compound & symmetry & system & functional & remark & EA [eV] \\
\hline
MgLa$_2$O$_4$ & Cmce, #64 & (110) surface, 12.5 Å thick film & LAK & - & 1.39 \\
KCN & Pmmn & (001) surface, 5.3 Å film & DFT (PBEsol) & - & 1.10 \\
LuScS$_2$Br$_2$ & - & neutral lutetium-on-scandium antisite defect in a sheet, periodic cell with 36 atoms & hybrid DFT (HSE06) & - & 3.98 \\
PdTeO3 & P21/m & sheet, 2 layers & rVV10 & - & 3.89 \\
β-PbO$_2$ & P4$_2$/mnm, #136 & (100) surface, 5.0 Å thick film & N12 & - & 6.78 \\
Sn$_2$HgS$_3$ & I4/mmm, #139 & (100) surface, 3.9 Å thick film & HSE03+SOC & doubtful: this k-mesh is coarse for a metal & 3.82 \\
CrPO5 & - & Si substituting for P in a sheet, 1 in 4 & HSE12s & doubtful & 8.35 \\
BeCu$_2$Br$_4$ & I$\bar{4}$2m, #121 & (100) surface, 8.4 Å thick film & SCAN+rVV10 & - & 3.17 \\
GaTeSiAs & P3m1 & sheet, 3 layers & GAM & doubtful & 4.63 \\
Sn$_2$PtS$_5$Se & - & neutral tin vacancy defect (next to 6 S) in a sheet, periodic cell with 27 atoms & hybrid DFT (HSE06) & doubtful & 4.30 \\
La$_2$Hf$_2$O$_5$Se$_2$ & I4/mmm, #139 & (101) surface, 12.0 Å thick film & DFT (r2SCAN) & - & 2.09 \\
Ca$_2$CoTeO$_6$ & P2$_1$/c, #14 & (010) surface, 5.6 Å thick film & rMS-RPBEl & - & 4.38 \\
BiSeBr & - & neutral bismuth-on-bromine antisite defect in a sheet, periodic cell with 36 atoms & DFT (PBEsol) & doubtful & 5.13 \\
SrZrPdTe3 & P21/m & (010) surface, 4.1 Å film & hybrid DFT (HSE06) & - & 3.76 \\
In$_2$Al$_3$P$_5$ & R3m, #160 & (11$\bar{2}$0) surface, 6.0 Å thick film & revTPSS & - & 4.86 \\
MgAl$_2$GeO$_6$ & C2/c, #15 & (001) surface, 10.0 Å thick film & hybrid DFT (HSE06) & - & 3.76 \\